{"formula": "V2Cd3O8", "sg": "C2/m, no. 12", "xc": "r²SCAN", "mean atomic volume [Å3/atom]": 13}
{"formula": "CdMn2Te4", "sg": "Imma", "xc": "r²SCAN", "mean atomic volume [Å3/atom]": 30}